DFT results

The etch step *NH + HF(g) → F (on 1 W) + *NH-H (HF splitting its H-F bond; once the site has reacted with 1 HF) on bare tetragonal W2N(001), of the β-Mo2N type (in-plane supercell area: 1.46 nm2) was studied in r2SCAN+rVV10 (remark: the surface is metastable, as it has a lower form), where its bond distance of the new N–H bond in the final state equals 1.02 Å. Within r2SCAN+rVV10, the etch step (*O)Si(OH)3 + H2O(g) → *OH + Si(OH)4(g) (H2O breaking the last Si-O back bond, with a neighbouring group of the surface as the proton's relay; once the site has reacted with 2 H2O) on a-Si2N2O (1.7 NH2 nm⁻², 3.4 OH nm⁻², 3.4 NH nm⁻²) (at the Si atom initially coordinated to four O atoms at 1.62, 1.62, 1.63 and 1.63 Å, breaking the 1.62 Å bond, 1.18 nm² supercell) (remark: its edge-sharing tetrahedra may be unusually reactive; one patch of a glass that a learned potential made; one site of one small amorphous model; the surface is metastable, as it has a lower form) is found to have a bond length d_N–H in the product for the bond formed in the reaction of 1.01 Å and a bond length d_O–H in the product for the bond formed in the reaction of 0.96 Å.